We ran transition-state theory on r2SCAN+rVV10 on the reaction O-H* + Ru(chd)(CO)3 → O-Ru(CO)3(chd·H)* (Ru(chd)(CO)3 = tricarbonyl(1,3-cyclohexadiene)ruthenium) at a full inhibitor layer of acetic acid (bound by AcOH + OH* → C2H3O2* + H2O; 0.7 per nm²) on methylated amorphous SiO2 (a model of SiOCH), with 2.8 Si-CH3 and 1.4 OH per nm² (1.45 nm² cell, gas at 10 Pa) (remark: not checked against measurements; a higher saddle may lie on the way; an unconfirmed saddle; one patch of a glass that a learned potential made; the product can fall back, so it assumes a further step that takes 1 s; the slab may have a lower form; with estimated vibrations) and found that its log10 of the net rate per site in s⁻¹, ignoring competing reactions (150 °C) is -39.2, its log10 of the net rate per site in s⁻¹, ignoring competing reactions (250 °C) is -34.7 and its log10 of the net rate per site in s⁻¹, ignoring competing reactions (350 °C) is -31.7.
We ran transition-state theory on HSE06-D3(BJ)//r2SCAN+rVV10 on the reaction [C5H7O2]* + MoCl5 → Cl* + [C5H7O2]MoCl4* at a full inhibitor layer of acetylacetone (enol) (bound by Hacac + OH* → C5H7O2* + H2O; 3.3 per nm²), less one molecule per cell, on amorphous HfO2 surface with an OH density of 6.7 nm⁻² (in-plane cell area 1.19 nm², pressure of the gas 10 Pa) (remark: not checked against measurements; its electronic state is in doubt; one patch of a glass that a learned potential made; the product can fall back, so it assumes a further step that takes 1 s; with estimated vibrations) and found that its log10 of the net rate per site in s⁻¹, ignoring competing reactions (250 °C) is -11.8, its log10 of the net rate per site in s⁻¹, ignoring competing reactions (400 °C) is -12.3 and its log10 of the net rate per site in s⁻¹, ignoring competing reactions (550 °C) is -12.5.
We ran transition-state theory on optB88-vdW//r2SCAN+rVV10 on the reaction Mo(CO)6 → Mo(CO)5* + CO at a full inhibitor layer of HCOOH (bound by HCOOH + NH2* → CHO2* + NH3; 4.3 per nm²) on amorphous Si3N4 film surface with NH2 and NH site densities of 4.3 and 4.3 nm⁻², respectively (in-plane cell area 1.16 nm², pressure of the gas 10 Pa) (remark: not checked against measurements; an unconfirmed saddle; its edge-sharing tetrahedra may be unusually reactive; one patch of a glass that a learned potential made; the separated products may be too high; the slab has a lower form; with estimated vibrations) and found that its log10 of the net rate per site in s⁻¹, ignoring competing reactions (150 °C) is -7.9, its log10 of the net rate per site in s⁻¹, ignoring competing reactions (250 °C) is -6.4 and its log10 of the net rate per site in s⁻¹, ignoring competing reactions (350 °C) is -5.4.
When the reaction BCl3 → BCl2* + Cl* on amorphous Al2O3 with 7.2 OH per nm² (1.11 nm² cell, gas at 10 Pa) is calculated with transition-state theory on ωB97M-V//r2SCAN+rVV10 (remark: r2SCAN+rVV10 missed its lab check on sticking probabilities; includes a surface proton's move; one patch of a glass that a learned potential made; other bonds change too; the product can fall back, so it assumes a further step that takes 1 s; the slab has a lower form), the log10 of the net rate per site in s⁻¹, ignoring competing reactions (150 °C) is -4.5, the log10 of the net rate per site in s⁻¹, ignoring competing reactions (250 °C) is -3.6, the log10 of the net rate per site in s⁻¹, ignoring competing reactions (350 °C) is -3.0 and the log10 of the net rate per site in s⁻¹, ignoring competing reactions (450 °C) is -3.0.
We ran transition-state theory on r2SCAN+rVV10 on the reaction RuCp2 → C10H9Ru* + H* (by C-H scission; RuCp2 = bis(cyclopentadienyl)ruthenium) at a full inhibitor layer of acetic acid (bound by AcOH → C2H3O2* + ½ H2; 7.6 per nm²), less one molecule per cell, on Ru(0001) (clean surface) (in-plane cell area 1.57 nm², pressure of the gas 10 Pa) (remark: not checked against measurements; assumes that the H is carried off; with estimated vibrations) and found that its log10 of the net rate per site in s⁻¹, ignoring competing reactions (150 °C) is -25.0, its log10 of the net rate per site in s⁻¹, ignoring competing reactions (250 °C) is -20.3 and its log10 of the net rate per site in s⁻¹, ignoring competing reactions (350 °C) is -17.1.